P63/mmc Ti2AlC(0001) on Fm-3m MgO(100); r²SCAN+rVV10; minimum distance across the interface d_min 2.39 Å; interface dipole potential 2.84 eV
monolayer WSi2N4 on Cu(111); r²SCAN+rVV10; unrelaxed separation energy per unit area 0.429 J/m2; monolayer–substrate separation 3.20 Å; contact work function 4.95 eV; vacuum-level shift ΔE_vac upon sheet adsorption -0.842 eV
Cu(111) [Fm-3m] on top of CdF2(111) [Fm-3m]; r²SCAN+rVV10 with HSE06 band edges (remark: this method failed a lab check: a barrier's change between two metals on one substrate); Ec − EF at the interface 0.562 eV; EF − Ev at the interface 4.66 eV
Ni3Si(111) [Pm-3m] on a Ge2Sb2Te5(0001) [P-3m1] substrate; r²SCAN+rVV10; minimum distance across the interface d_min 2.54 Å; interface dipole potential 0.818 eV